First-principles data

We ran DFT (PBEsol) on hexagonal HfSc2B6 in #191 and found that its lowest optical phonon at the zone centre (negative if imaginary) is 221.7 cm⁻¹, its resistivity from phonons at 300 K (in the basal plane) is 7.418 μΩ cm, its resistivity from phonons at 300 K (along c) is 11.46 μΩ cm, its electron-phonon coupling constant λ is 0.274 and its electrons' mean free path at 300 K is 15.58 nm. When Ti2N in P-3m1 (+3.6% shear strain between [11-20] and [1-100]) is calculated with r2SCAN+rVV10, the density of states within about 0.2 eV of the Fermi level is 0.920 states/eV per atom, the mean Fermi velocity is 2.397 10⁵ m/s, the energy relative to the unstrained cell is 7.871 meV/atom and the shear stress is 5.795 GPa. We ran DFT (PBEsol) on rhombohedral KAuCl2 in #166 and found that its static dielectric constant is 3.8. We ran MACE-MPA-0 (machine-learned potential) on NaLiTe in P-62m (remark: without LO-TO splitting) and found that its highest zone-center phonon frequency is 313 cm-1. We ran rMS-RPBEl on trigonal In2Ga2PAs3 in #156 (pressure: 2 GPa) and found that its volume is 24.8 Å³/atom. We ran HSE06 hybrid DFT on trigonal Sr2NH in #164 and found that its calculated band gap is 2.59 eV. We ran MACE-MPA-0 (machine-learned potential) on tetragonal AgIn2AsS2 in #119 (pressure: 1 GPa) and found that its lowest optical phonon at the zone centre (negative if imaginary) is 43.72 cm⁻¹. When monoclinic W3Te5Se in #8 is calculated with rVV10, the hole mass (harmonic mean over directions) is 1.281 m_e, the shear modulus (Hill average) is 25.83 GPa, the Young's modulus (Hill average) is 64.10 GPa and the Poisson's ratio (Hill average) is 0.241. We ran PET-OMAD-S (machine-learned potential) on trigonal BaCaCd2Ag2 in #164 and found that its shear modulus (Hill average) is 14.19 GPa, its Young's modulus (Hill average) is 37.46 GPa, its elastic constant C11 is 73.30 GPa, its elastic constant C12 is 39.86 GPa, its elastic constant C13 is 21.03 GPa and its elastic constant C33 is 35.10 GPa. We ran PET-MAD-S 1.6 (machine-learned potential) on orthorhombic Rb4IBr3F4 in #38 and found that its volume is 27.6 Å³/atom. We ran r2SCAN+rVV10 on BaMoO4 in I41/amd and found that its calculated smallest direct gap is 4.361 eV. Experimentally, BaMoO4 (scheelite, I41/a) has an optical gap of 4.5 eV (powder, ball-milled 5 h at 500 rpm, crystallite size 24 nm, UV-Vis absorption). We ran r2SCAN meta-GGA on cubic V6PtCd in #200 and found that its formation energy is -0.10 eV/atom.